crystal  space group  case  functional  largest atomic spin magnetic moment [Bohr magnetons]
Ca2IrGaO6  C2/m  -0.75% biaxial strain in the (010) plane  hybrid DFT (HSE06)  1.226